Computed values

[DFT (PBEsol)] orthorhombic PdFe5 (space group Cmmm): average phonon-limited current spin polarization = 90 %, maximum spin polarization of the phonon-limited current over all directions = 93 %, magnitude of the mean phonon-limited current spin polarization = 90 %, minimum eigenvalue of the electron-phonon resistivity tensor ρ_e-ph at 300 K = 4.27 micro-ohm cm
[DFT (PBEsol)] tetragonal Ni8Fe (space group I4/mmm): average phonon-limited current spin polarization = 84 %, maximum spin polarization of the phonon-limited current over all directions = 84 %, magnitude of the mean phonon-limited current spin polarization = 84 %, minimum eigenvalue of the electron-phonon resistivity tensor ρ_e-ph at 300 K = 1.92 micro-ohm cm